First-principles data

Hf_i in silicon (charge +2, spin 1, about C3v symmetry, nucleus: Si with 4 Si at 2.35 to 2.52 Å and 1 Hf at 2.78 Å, 2.78 Å from the atom with the most spin, mean of 3 alike) was studied in HSE06 (remark: the ground state is unsure; the isotropic part lacks core polarization), where its ²⁹Si principal hyperfine coupling constant (smallest in magnitude) equals -0.80 MHz, its ²⁹Si A-tensor principal component of second-largest magnitude equals 5.69 MHz and its largest-magnitude principal component of A(²⁹Si) equals 6.41 MHz. CH3C(O)NCH2_ads on ruthenium (10-15) was studied in r2SCAN+rVV10//rev-vdW-DF2 (remark: the same calculation in rev-vdW-DF2 missed its lab check on binding energies), where its harmonic Gibbs free energy of adsorption at 10 Pa and 200 °C equals -2.17 eV, its harmonic Gibbs free energy of adsorption at 10 Pa and 300 °C equals -1.89 eV and its harmonic Gibbs free energy of adsorption at 10 Pa and 400 °C equals -1.60 eV. Within r2SCAN on HSE06 geometries, the (B_Si + Sn_Si) complex in α-quartz silica (P3221, trigonal) (charge 0, spin 1/2, about C1 symmetry, nucleus: Si with 4 O at 1.61 to 1.63 Å, 3.86 Å from the atom with the most spin) (remark: the isotropic part lacks core polarization) is found to have a ²⁹Si isotropic hyperfine coupling constant of 1.29 MHz and a ²⁹Si anisotropic hyperfine parameter b (with A∥ = a + 2b) of -0.16 MHz. CH3NCH2 adsorbed on Mo/N-terminated β-Mo2N(001) was studied in optB88-vdW//rev-vdW-DF2 (remark: the same calculation in rev-vdW-DF2 missed its lab check on binding energies), where its harmonic Gibbs free energy of adsorption at 10 Pa and 200 °C equals -1.11 eV, its harmonic Gibbs free energy of adsorption at 10 Pa and 300 °C equals -0.84 eV and its harmonic Gibbs free energy of adsorption at 10 Pa and 400 °C equals -0.56 eV.